Q: What does DFT-HSE06 give for In3BiTa4O16 (P1) (remark: doubtful)?
A: The hole mass (harmonic mean over directions) is 3.444 m_e.

Q: What does DFT-PBEsol give for Sr2AlVO6 (Fm-3m) (remark: doubtful)?
A: The hole mass (harmonic mean over directions) is 1.088 m_e.

Q: What does TASK give for LiHfNO (Pmmn) (remark: doubtful)?
A: The hole mass (harmonic mean over directions) is 0.420 m_e.

Task: estimate the DFT-PBEsol result for ScGa4AlN6 (P3m1).
Answer: hole mass (harmonic mean over directions) 0.641 m_e, shear modulus (Hill average) 68.30 GPa, Young's modulus (Hill average) 181.8 GPa, elastic constant C11 323.5 GPa and elastic constant C12 120.3 GPa

Task: estimate the TASK result for Sr2B2S5 (P1).
Answer: hole mass (harmonic mean over directions) 1.046 m_e

Task: estimate the mTASK result for BaMgOS (P6_3mc).
Answer: hole mass (harmonic mean over directions) 2.773 m_e

Task: estimate the DFT-r2SCAN result for Cs3VO4 (Imm2) (remark: doubtful).
Answer: hole mass (harmonic mean over directions) 4.363 m_e

Task: estimate the DFT-PBEsol result for LiHfIrSi (F-43m).
Answer: hole mass (harmonic mean over directions) 0.676 m_e, shear modulus (Hill average) 83.81 GPa, Young's modulus (Hill average) 217.3 GPa, elastic constant C11 249.6 GPa and elastic constant C12 142.0 GPa

Q: What does DFT-r2SCAN give for Cd2Zn3STe4 (R3m)?
A: The hole mass (harmonic mean over directions) is 0.254 m_e.

Task: estimate the DFT-r2SCAN result for Mg2Zn2Se3Te (Cm) (remark: doubtful).
Answer: hole mass (harmonic mean over directions) 0.334 m_e

Task: estimate the rev-vdW-DF2 result for Sc2Se3 (P-3m1).
Answer: hole mass (harmonic mean over directions) 0.662 m_e, shear modulus (Hill average) 14.72 GPa, Young's modulus (Hill average) 38.62 GPa, elastic constant C11 98.93 GPa and elastic constant C12 25.40 GPa

Q: What does r2SCAN-L give for InSb3SSe5 (Cm) (remark: doubtful)?
A: The hole mass (harmonic mean over directions) is 0.450 m_e.